{"formula": "NiAgZnBi₂", "sg": "P1, No. 1", "xc": "r²SCAN+rVV10", "cell volume per atom [Å^3/atom]": 22.8}
{"formula": "AlMo(BO₃)₂", "sg": "R3̄, No. 148", "xc": "r²SCAN+U", "net magnetization [μB per atom]": 0.00}